* Sn4PtS5Se5 (space group Cm), 2D sheet, 2-layer slab: rSCAN (remark: doubtful) ionisation energy 6.31 eV
* PbCd2ZnSe4 (010) surface (space group Cm), thickness t = 8.5 Å: N12 ionisation energy 4.98 eV
* FeP4 (space group C2221), (110) surface, 8.9 Å film: r²SCAN+rVV10 ionisation energy 5.54 eV
* ordered GeS0.5Te0.5 (space group Pmc2_1), 2D sheet, 1 monolayer: rVV10 ionisation energy 4.60 eV
* Pt3SeS5, Sb on the Pt site (SbPt) (next to 6 S) in a sheet, sublattice concentration 1/9: DFT (PBEsol) (remark: doubtful) ionisation energy 4.58 eV
* SnGeSeTe (space group R3m), (010) surface, 4.2 Å film: DFT (PBEsol) ionisation energy 4.71 eV
* barium acetylide (010) surface (space group C2/c), thickness t = 7.1 Å: optB88-vdW (remark: doubtful: the cells may differ in a second way, such as a distortion that only some of them made, so their differences needn't come from the stated change) ionisation energy 4.18 eV
* magnesium telluride (100) surface (space group P4_2/mnm), thickness t = 7.8 Å: TASK ionisation energy 6.28 eV
* Ag3AsS4 (space group Pmn21), (100) surface, 11.6 Å film: DFT (PBEsol) ionisation energy 5.62 eV
* SrCu2Se2 (11-20) surface (space group P-3m1), thickness t = 6.2 Å: r2SCAN meta-GGA ionisation energy 3.69 eV
* GeSiC2 (space group Ama2), (100) surface, 5.3 Å film: DFT (PBEsol) ionisation energy 4.87 eV
* Cd4ZnS3Se2 (010) surface (space group Cm), thickness t = 8.2 Å: vdW-DF-cx ionisation energy 5.89 eV
* In2PSb (space group I-42d), (110) surface, 8.8 Å film: HISS ionisation energy 5.47 eV
* HgZnTe2 (space group Pna21), (100) surface, 11.5 Å film: HISS ionisation energy 5.76 eV
* BaLa2SnO6 (space group P21/c), (001) surface, 8.7 Å film: DFT (PBEsol) ionisation energy 3.94 eV
* InGa2As2Sb (010) surface (space group Cm), thickness t = 8.4 Å: r2SCAN meta-GGA ionisation energy 5.07 eV